Computed values

Crystal & Case & Functional & Remark & Result \\
\hline
unsupported 5-cation-layer HfO$_{2}$ (201) slab cleaved from the antipolar Pbca phase & Miller indices referred to a 10.0 × 5.2 × 5.0 Å cell, clean surface & one-shot HSE06 on r2SCAN+rVV10 orbitals and geometries & not checked against measurements; it may have no barrier to the lower form; only metastable; the k-mesh can miss a band edge & EA (bulk band edge, higher-vacuum-level surface) 1.76 eV; bulk-referenced electron affinity (lower-vacuum-level side) 1.42 eV \\
a free-standing (101) film of 8 cation layers cut from polar orthorhombic (Pca21) ZrO2 & polar axis c, with 1 × (F⁻ added on the positive face and H⁺ added on the negative face) per 37 Å² cell & one-shot HSE06 on r2SCAN+rVV10 orbitals and geometries & not checked against measurements; sensitive to the arrangement of H; the k-mesh can miss a band edge & depth of the bulk conduction band minimum below the vacuum level of the positive polar face 2.00 eV; EA (bulk band edge, negative polar face) 1.34 eV \\
free-standing Hf$_{0.5}$Zr$_{0.5}$O$_{2}$ slab (parent phase: polar orthorhombic Pca21, orientation: (111), cation layers: 5) & P ∥ c, alternating Hf/Zr planes, ε$_{biaxial}$ = +1.5%, clean & one-shot HSE06 on r2SCAN+rVV10 orbitals and geometries & not checked against measurements; the k-mesh can miss a band edge & depth of the bulk conduction band minimum below the vacuum level of the positive polar face 1.65 eV; EA (bulk band edge, negative polar face) 2.93 eV \\